First-principles data

Task: estimate the B3LYP result for orthorhombic Pb₂TiSnO₆ (space group Pmm2) ((001)-plane biaxial strain: +1%).
Answer: theoretical band gap 3.47 eV